Computed values

Calculations on the (010) surface of Sc2S2Te (space group Immm) (10.1 Å film) with DFT (LDA) (remark: doubtful: it includes the strain energy of another functional's geometry) yield a surface energy of 0.5 J/m².
With r2SCAN+SOC, we obtain for a sheet of HfSeHBr (space group R3m) (1 layer) (remark: doubtful: it includes the strain energy of another functional's geometry) a formation energy of -1.3 eV per atom.
With DFT (PBEsol), we obtain for an O dopant on a F site in Rb2NaTiF6 (space group Fm-3m) (1 in 24) a substitution energy of -0.1 eV.
Calculations on AgAu3Sn (space group C2/c) with DFT (PBEsol) yield a density of states within about 0.4 eV of the Fermi level of 0.280 states/eV per atom.